gas-phase dissociative electron attachment e⁻ + LaCl3(NMe3) → LaCl3⁻ + NMe3 by ωB97M-V//ωB97X-D3(BJ) (remark: not checked against measurements) -> thermochemical threshold Eth(0 K) 0.14 eV
dissociative electron attachment to GeCl3(hexafluoroacetylacetonate) in the gas phase, giving GeCl3 + the hexafluoroacetylacetonate anion, hfac: hexafluoroacetylacetonato by B2GP-PLYP-D3(BJ)//ωB97X-D3(BJ) (remark: not checked against measurements) -> thermochemical threshold Eth(0 K) -0.99 eV
gas-phase dissociative electron attachment e⁻ + BMe3(thf) → BMe2(thf)⁻ (as loosely held pieces) + CH3, thf: tetrahydrofuran by B2GP-PLYP-D3(BJ)//ωB97X-D3(BJ) (remark: not checked against measurements) -> thermochemical threshold Eth(0 K) 4.38 eV
e + HfF4(OH2) → H2O + HfF4+ + 2e (dissociative ionization, gas phase) by CCSD(T)//ωB97X-D3(BJ) (remark: not checked against measurements) -> thermochemical threshold Eth(0 K) 15.08 eV
gas-phase dissociative ionization e⁻ + IrCp(vtms) → IrCp + SiMe3(vinyl)⁺ + 2 e⁻, vtms: vinyltrimethylsilane by PBE0-D3(BJ)//ωB97X-D3(BJ) (remark: not checked against measurements) -> thermochemical threshold Eth(0 K) 12.45 eV
gas-phase dissociative ionization e⁻ + BBr3(NHMe2) → BBr3⁺ + HNMe2 + 2 e⁻ by ωB97M-V//ωB97X-D3(BJ) (remark: not checked against measurements) -> thermochemical threshold Eth(0 K) 11.85 eV
the gas-phase dissociative electron attachment e⁻ + AlCl2(NEt2) → AlCl(NEt2) + Cl⁻ by CCSD(T)//ωB97X-D3(BJ) (remark: not checked against measurements) -> thermochemical threshold Eth(0 K) 1.60 eV
gas-phase dissociative ionization e⁻ + GeMe3(NMe2) → GeMe2(NMe2) + CH3⁺ + 2 e⁻ by CCSD(T)//ωB97X-D3(BJ) (remark: not checked against measurements) -> thermochemical threshold Eth(0 K) 13.14 eV
gas-phase dissociative electron attachment e⁻ + ZrH(iPr)3 → ZrH(iPr)2 + iPr⁻ by PBE0-D3(BJ)//ωB97X-D3(BJ) (remark: not checked against measurements) -> thermochemical threshold Eth(0 K) 3.06 eV
the gas-phase ion-pair formation e⁻ + AsMe2(tBu) → AsMe2⁻ + tBu⁺ + e⁻ by PBE0-D3(BJ)//ωB97X-D3(BJ) (remark: not checked against measurements) -> thermochemical threshold Eth(0 K) 8.47 eV
gas-phase ion-pair formation e⁻ + WO2(NMe2) → WO2⁻ + NMe2⁺ (rearranged) + e⁻ by CCSD(T)//ωB97X-D3(BJ) (remark: not checked against measurements; spin-contaminated) -> thermochemical threshold Eth(0 K) 7.96 eV
gas-phase dissociative electron attachment e⁻ + SbCl2(OiPr) → SbCl(OiPr) + Cl⁻ by r²SCAN-D4//ωB97X-D3(BJ) (remark: not checked against measurements) -> thermochemical threshold Eth(0 K) 0.01 eV
the gas-phase ion-pair formation e⁻ + ScCl2(NMe2) → ScCl2⁻ + NMe2⁺ (rearranged) + e⁻ by CCSD(T)//ωB97X-D3(BJ) (remark: not checked against measurements; spin-contaminated) -> thermochemical threshold Eth(0 K) 8.29 eV
the gas-phase dissociative electron attachment e⁻ + Zr(tBu)(OMe)3 → Zr(tBu)(OMe)2 + OCH3⁻ by PBE0-D3(BJ)//ωB97X-D3(BJ) (remark: not checked against measurements) -> thermochemical threshold Eth(0 K) 3.47 eV
gas-phase dissociative ionization e⁻ + TeCl(OtBu) → TeCl⁺ + OtBu + 2 e⁻ by CCSD(T)//ωB97X-D3(BJ) (remark: not checked against measurements) -> thermochemical threshold Eth(0 K) 11.27 eV
gas-phase dissociative electron attachment e⁻ + Cu(acac)(PMe3) → Cu(PMe3)⁻ (as loosely held pieces) + acac, acac: acetylacetonato by ωB97M-V//ωB97X-D3(BJ) (remark: not checked against measurements) -> thermochemical threshold Eth(0 K) 3.79 eV
gas-phase dissociative electron attachment e⁻ + TiCl3(Me-amd) → TiCl2(Me-amd)⁻ + Cl, Me-amd: N,N'-dimethylacetamidinato by PBE0-D3(BJ)//ωB97X-D3(BJ) (remark: not checked against measurements) -> thermochemical threshold Eth(0 K) 2.62 eV
gas-phase ion-pair formation e⁻ + Hf(OMe)4(py) → Hf(OMe)4⁻ + pyridine⁺ + e⁻, py: pyridine by PBE0-D3(BJ)//ωB97X-D3(BJ) (remark: not checked against measurements) -> thermochemical threshold Eth(0 K) 10.27 eV
gas-phase dissociative electron attachment e⁻ + MgCp(SiMe3) → MgCp + SiMe3⁻ by B2GP-PLYP-D3(BJ)//ωB97X-D3(BJ) (remark: not checked against measurements) -> thermochemical threshold Eth(0 K) 1.67 eV
gas-phase dissociative ionization e⁻ + TeCl(NEt2) → TeCl + NEt2⁺ (rearranged) + 2 e⁻ by CCSD(T)//ωB97X-D3(BJ) (remark: not checked against measurements) -> thermochemical threshold Eth(0 K) 7.14 eV
gas-phase ion-pair formation e⁻ + As(iPr)3 → As(iPr)2⁻ + iPr⁺ + e⁻ by B2GP-PLYP-D3(BJ)//ωB97X-D3(BJ) (remark: not checked against measurements) -> thermochemical threshold Eth(0 K) 8.84 eV
gas-phase ion-pair formation e⁻ + Mg(OH)(dmap) → Mg(dmap)⁺ + OH⁻ + e⁻, dmap: 1-dimethylamino-2-propoxo by PBE0-D3(BJ)//ωB97X-D3(BJ) (remark: not checked against measurements) -> thermochemical threshold Eth(0 K) 9.03 eV
gas-phase ion-pair formation e⁻ + TiCl3(NMe2) → TiCl3⁻ + NMe2⁺ (rearranged) + e⁻ by B2GP-PLYP-D3(BJ)//ωB97X-D3(BJ) (remark: not checked against measurements) -> thermochemical threshold Eth(0 K) 7.12 eV
gas-phase dissociative ionization e⁻ + YCl3(NCMe) → YCl2(NCMe) + Cl⁺ + 2 e⁻, NCMe: acetonitrile by CCSD(T)//ωB97X-D3(BJ) (remark: not checked against measurements) -> thermochemical threshold Eth(0 K) 18.17 eV
pyridine-loss channel leading to WCl5⁻ in gas-phase DEA to WCl5·py, py: pyridine by PBE0-D3(BJ)//ωB97X-D3(BJ) (remark: not checked against measurements) -> thermochemical threshold Eth(0 K) -1.99 eV
gas-phase dissociative ionization e⁻ + SnCl3(hfac) → SnCl2(hfac) + Cl⁺ + 2 e⁻, hfac: hexafluoroacetylacetonato by B2GP-PLYP-D3(BJ)//ωB97X-D3(BJ) (remark: not checked against measurements) -> thermochemical threshold Eth(0 K) 16.24 eV
gas-phase ion-pair formation e⁻ + MnCp(CO)2(N2) → Mn(CO)2(N2)⁺ + Cp⁻ + e⁻ by B2GP-PLYP-D3(BJ)//ωB97X-D3(BJ) (remark: not checked against measurements) -> thermochemical threshold Eth(0 K) 9.91 eV
gas-phase dissociative ionization e⁻ + Ti(OMe)4(SMe2) → Ti(OMe)4⁺ + Me2S + 2 e⁻ by r²SCAN-D4//ωB97X-D3(BJ) (remark: not checked against measurements) -> thermochemical threshold Eth(0 K) 8.89 eV
gas-phase dissociative ionization e⁻ + CoFCl(tmeda) → CoFCl⁺ + tmeda + 2 e⁻, tmeda: tetramethylethylenediamine by r²SCAN-D4//ωB97X-D3(BJ) (remark: not checked against measurements) -> thermochemical threshold Eth(0 K) 12.41 eV
gas-phase dissociative electron attachment e⁻ + MgCp(iPr) → MgCp + iPr⁻ by B2GP-PLYP-D3(BJ)//ωB97X-D3(BJ) (remark: not checked against measurements) -> thermochemical threshold Eth(0 K) 2.51 eV
gas-phase dissociative electron attachment e⁻ + AsMe2(SiMe3) → AsMe(SiMe3)⁻ + CH3 by B2GP-PLYP-D3(BJ)//ωB97X-D3(BJ) (remark: not checked against measurements) -> thermochemical threshold Eth(0 K) 1.37 eV
gas-phase dissociative ionization e⁻ + S(NEtMe)2 → S(NEtMe) + NEtMe⁺ (rearranged) + 2 e⁻ by r²SCAN-D4//ωB97X-D3(BJ) (remark: not checked against measurements) -> thermochemical threshold Eth(0 K) 7.10 eV